Mo2Ru5Cu (Amm2)
functional: HSE06
volume: 13.5 Å³ per atom

NbTi3Zr3N7 (R3m), hafnium-on-zirconium substitution (Hf_Zr) (site 2 of 3), doped with 16.7% hafnium
functional: BEEF-vdW
density of states within about 0.4 eV of the Fermi level: 0.410 states/eV per atom

Al4AgNiSr2 (Pm)
functional: PBEsol
density of states within about 0.4 eV of the Fermi level: 0.462 states/eV per atom

Pt2RuSc3, (10-10) slab, approx. thickness: 12 Å, orientation: {211} (parent cubic basis), substitution: Pd for outermost Pt
functional: rVV10
density of states within about 0.2 eV of the Fermi level: 0.544 states/eV per atom

AgPdF4 (C2/c), selenium-on-fluorine substitution (Se_F) (2-fold site), on 1 of 16 sublattice sites
functional: PBEsol
density of states within about 0.4 eV of the Fermi level: 0.291 states/eV per atom

orthorhombic silicon diarsenide, 2D sheet, thickness of 3 layers
functional: LDA
computed smallest direct gap: 1.163 eV

Cs3AgF4 (Immm), (100) surface, 8.1 Å film
functional: r²SCAN
ionization potential: 3.08 eV

Y4SnC2Bi (P-6m2), neutral Y vacancy (site 1 of 2), 32-atom cell
functional: r2SCAN+D3(BJ)
density of states within about 0.4 eV of the Fermi level: 0.410 states/eV per atom

ZrHf2Se2Te4 (P3m1), antimony-on-selenium substitution (Sb_Se) (next to 3 Zr), on 1 of 8 sublattice sites
functional: r²SCAN
remark: doubtful: it includes the strain energy of another functional's geometry
substitution energy: 2.38 eV

Ti2NbSi2 (P4/mbm), Mn substituting for Ti, 1 in 12
functional: PBEsol
substitution energy: 1.74 eV

AlB2PAs2 (100) surface (Imm2), 3.5 Å thin film
functional: G0W0+BSE
binding energy of the lowest direct exciton: 0.773 eV
energy of the lowest bright exciton: 2.256 eV

Sc4Co2Au, (0001) film, about 14 Å thick (on the ordered crystal's own axes), with Zr for the outermost Sc
functional: LDA
work function: 3.03 eV

FeNaH3 (P6_3/mmc), chromium-on-iron substitution (Cr_Fe), on 1 of 6 sublattice sites
functional: HSE06
density of states within about 0.4 eV of the Fermi level: 0.090 states/eV per atom
spin polarisation near the Fermi level: 92.41 %
net spin moment of the cell: 12 μB
largest spin moment on one atom: 3.365 μB

AlNi2Nb (110) surface (P4/mmm), 17.6 Å thin film
functional: r²SCAN
work function: 4.42 eV

ordered In0.5Ga0.5Se0.5Te0.5 (P3m1), 2D sheet, thickness of 2 layers
functional: r2SCAN+D3(BJ)-ATM
remark: doubtful
ionization potential: 5.53 eV

Cu2Ge3O8 (C2/m)
functional: mBEEF
remark: not the ground state
mean electron effective mass: 4.03 electron masses

chalcopyrite cadmium tin phosphide, nickel-on-tin substitution (Ni_Sn), on 1 of 8 sublattice sites
functional: HSE06
substitution energy: 2.18 eV

ThCaI6 (C2/m), 2D sheet, thickness of 2 layers
functional: MACE-MPA-0+D3(BJ) (machine-learned potential)
cleavage energy: 0.21 J/m²

Tl6SBr4 (P4/mnc)
functional: HISS
computed widest gap near the Fermi level: 2.472 eV
computed gap between filled and empty levels: 2.472 eV

U2SbN2 (101) surface (I4/mmm), 3.6 Å thin film
functional: PET-OMat-S (machine-learned potential)
surface energy: 1.08 J/m²

Ti5Ge3 (P6_3/mcm), lithium-on-germanium substitution (Li_Ge), doped with 8.33% lithium
functional: TASK
density of states within about 0.4 eV of the Fermi level: 0.631 states/eV per atom

ZnWNb14 (P4/mmm), neutral tungsten-on-niobium antisite (W_Nb) (site 1 of 5), 32-atom simulation cell, with respect to the elemental phases
functional: PBEsol
formation energy: -0.03 eV

TlCuTiTe3 (P-1)
functional: r²SCAN
lattice constant a: 4.001 Å
lattice constant b: 8.614 Å
lattice constant c: 10.55 Å

Ge2Si5C5Sn2 (R3m), neutral copper in an interstitial position (Cu_i), 42-atom simulation cell
functional: HSE06
density of states within about 0.4 eV of the Fermi level: 0.079 states/eV per atom